At the GGA-PBE level, a (110)-oriented slab of Al2CoNi (thickness of about 10 Å, with substitution of the outermost Al by Mn) shows a net magnetic moment μ of 0.89 Bohr magnetons per atom.
According to r2SCAN meta-GGA, the (001) face of orthorhombic chromium monoboride (film 11.6 angstroms in thickness) has a net magnetic moment μ of 0.23 Bohr magnetons per atom.
According to r2SCAN meta-GGA, a (10-11)-oriented slab of TiO (titanium(II) oxide) (thickness of about 7 Å, with substitution of the outermost O by N) has a net magnetic moment μ of 0.07 Bohr magnetons per atom.
According to GGA-PBE, the (110) face of L21 Co2MnSi (film 7.8 angstroms in thickness) has a net magnetic moment μ of 1.08 Bohr magnetons per atom.
According to rev-vdW-DF2, Mn2CuSn in Ama2 has a net magnetic moment μ of 1.08 Bohr magnetons per atom.
At the revPBE level, In3O6Ti in R3 shows a net magnetic moment μ of 0.06 Bohr magnetons per atom.
According to r2SCAN meta-GGA, the (001) face of CrN5Nb4 in I4/mmm (film 11.0 angstroms in thickness) (remark: not the ground state) has a net magnetic moment μ of 0.32 Bohr magnetons per atom.
At the GGA-PBEsol level, CoRuTaTi in P4mm shows a net magnetic moment μ of 0.33 Bohr magnetons per atom.
At the LDA+U level, ClINi in R3m shows a net magnetic moment μ of 0.67 Bohr magnetons per atom.
At the GGA-PBE level, CsCl-type iron monoaluminide shows a net magnetic moment μ of 0.36 Bohr magnetons per atom.
At the DFT-LDA level, a sheet of CdCl2-type NiI2 in R-3m (2 layers) (remark: not the ground state) shows a net magnetic moment μ of 0.66 Bohr magnetons per atom.
According to DFT-LDA, a nanosheet of Cl6CrTi in C2 (1L) has a net magnetic moment μ of 0.50 Bohr magnetons per atom.